DFT results

According to derived from the RPA on the volume (on r2SCAN's orbitals), orthorhombic Mg<sub>2</sub>(BO<sub>3</sub>)(OH) in Pna2<sub>1</sub> has a density by the RPA of 2.95 g/cm³.
At the derived from the RPA on the volume (on r2SCAN's orbitals) level, tetragonal intermetallic ZrFeAl<sub>4</sub> in P4/mmm shows a density by the RPA of 4.43 g/cm³.
At the derived from the RPA on the volume (on r2SCAN's orbitals) level, rhombohedral La<sub>3</sub>YO<sub>6</sub> (lanthanum yttrium oxide) in R-3 shows a density by the RPA of 5.72 g/cm³.
According to derived from the RPA on the volume (on r2SCAN's orbitals), orthorhombic intermetallic Re<sub>2</sub>Ru<sub>3</sub>Os<sub>2</sub>Ir<sub>5</sub> in Amm2 has a density by the RPA of 19.85 g/cm³.
At the derived from the RPA on the volume (on r2SCAN's orbitals) level, BaYAuSe3 in Cmcm shows a density by the RPA of 6.91 g/cm³.
At the derived from the RPA on the volume (on r2SCAN's orbitals) level, orthorhombic CaCo<sub>2</sub>AlSi<sub>2</sub> (calcium cobalt aluminum silicide) in Pmm2 shows a density by the RPA of 4.32 g/cm³.
At the derived from the RPA on the volume (on r2SCAN's orbitals) level, hexagonal Ba<sub>3</sub>H<sub>4</sub> (barium hydride) in P6<sub>3</sub>/mcm shows a density by the RPA of 4.36 g/cm³.
According to derived from the RPA on the volume (on r2SCAN's orbitals), ScSi in Cmcm has a density by the RPA of 3.21 g/cm³. As measured, ScSi (CrB type, Cmcm) has a density of 3.36 g/cm³.
According to derived from the RPA on the volume (on r2SCAN's orbitals), tetragonal PtCrO<sub>4</sub> (platinum chromium oxide) in I4<sub>1</sub>md has a density by the RPA of 8.39 g/cm³.
According to derived from the RPA on the volume (on r2SCAN's orbitals), monoclinic Si<sub>3</sub>O<sub>4</sub>N<sub>2</sub>H<sub>2</sub> in C2/c has a density by the RPA of 2.40 g/cm³.
At the derived from the RPA on the volume (on r2SCAN's orbitals) level, sulvanite-type copper tantalum selenide shows a density by the RPA of 6.36 g/cm³.
According to derived from the RPA on the volume (on r2SCAN's orbitals), trigonal silver fulminate (AgCNO) has a density by the RPA of 3.80 g/cm³. In the lab, it shows a density of 3.796 g/cm³ (trigonal, single crystal, X-ray density, X-ray diffraction).
According to derived from the RPA on the volume (on r2SCAN's orbitals), orthorhombic Pd<sub>7</sub>H<sub>5</sub> (palladium hydride) in Immm has a density by the RPA of 10.79 g/cm³.
At the derived from the RPA on the volume (on r2SCAN's orbitals) level, trigonal Sr<sub>2</sub>Th<sub>4</sub>H<sub>13</sub> (strontium thorium hydride) in P3m1 shows a density by the RPA of 7.38 g/cm³.
At the derived from the RPA on the volume (on r2SCAN's orbitals) level, SrTa2H6 in Fd-3m shows a density by the RPA of 8.53 g/cm³.
At the derived from the RPA on the volume (on r2SCAN's orbitals) level, GaAl3O6 in P-1 shows a density by the RPA of 4.23 g/cm³.
According to derived from the RPA on the volume (on r2SCAN's orbitals), hexagonal intermetallic MnBe<sub>4</sub>Al in P-6m2 has a density by the RPA of 3.49 g/cm³.
At the derived from the RPA on the volume (on r2SCAN's orbitals) level, MgCN2 in P63/mmc shows a density by the RPA of 2.46 g/cm³.